Simulation summary

C12H11BrN2O2S (P-1); r2SCAN+rVV10 shifted to the HSE06 gap; refractive index at 589 nm for light polarized at 49° to b: 1.59; index of refraction at 32° to the a-axis for a wavelength of 589 nm: 2.05; principal refractive index at 589 nm (axis inclined 41° to c): 2.60